[r2SCAN+D3(BJ)-ATM] Ag1 Pt4 [#166], (10-11) surface, 4.8 Å thin film: density of states N(E) averaged over approximately EF ± 0.2 eV = 1.261 states/eV per atom
[BLYP+SOC] MnSi2 [I4/mmm], (001) surface, 11.0 Å film: density of states N(E) averaged over approximately EF ± 0.2 eV = 0.538 states/eV per atom, maximum spin magnetic moment on a single atom = 0.962 Bohr magnetons, maximum absolute local orbital moment = 0.001 Bohr magnetons
[WC] Al12 Cr1 [#204], (001) surface, 11.2 Å thin film: density of states N(E) averaged over approximately EF ± 0.2 eV = 0.473 states/eV per atom
[DFT-r2SCAN] Co1 Hf2 Si2 [#12], (010) surface, 7.7 Å thin film: density of states N(E) averaged over approximately EF ± 0.2 eV = 0.726 states/eV per atom
[GAM] Ta4 W1 [#87]: density of states N(E) averaged over approximately EF ± 0.2 eV = 1.004 states/eV per atom
[HSE12s] Pd1 Se1 Te1 [#11], (010) surface, 11.7 Å thin film: density of states N(E) averaged over approximately EF ± 0.2 eV = 0.345 states/eV per atom
[DFT-PBEsol] Y3ZnGa2 [P-3m1], (10-10) surface, 8.6 Å film: density of states N(E) averaged over approximately EF ± 0.2 eV = 0.708 states/eV per atom
[DFT-r2SCAN] Ni1 Ru1 Y2 [#225], (110) surface, 7.1 Å thin film (remark: doubtful): density of states N(E) averaged over approximately EF ± 0.2 eV = 0.658 states/eV per atom
[optB88-vdW] Mo1 Nb1 Se6 W1 [#8], sheet, 2-layer stack (remark: doubtful: the average over energy may be far from the value at the Fermi level itself, and can even change the other way): density of states N(E) averaged over approximately EF ± 0.2 eV = 0.480 states/eV per atom
[DFT-PBEsol] Ag3 Ru1 Sc4 [#123]: density of states N(E) averaged over approximately EF ± 0.2 eV = 0.778 states/eV per atom, GH = 39.11 GPa, VRH Young's modulus = 104.2 GPa, C11 = 157.7 GPa, C12 = 72.40 GPa, C13 = 86.72 GPa
[EV93] Al2 C2 Nb1 Zr3 [#156]: density of states N(E) averaged over approximately EF ± 0.2 eV = 0.382 states/eV per atom
[DFT-HSE06] As1 Cu2 Sb1 Sr1 [#129], (100) surface, 4.4 Å thin film: density of states N(E) averaged over approximately EF ± 0.2 eV = 0.270 states/eV per atom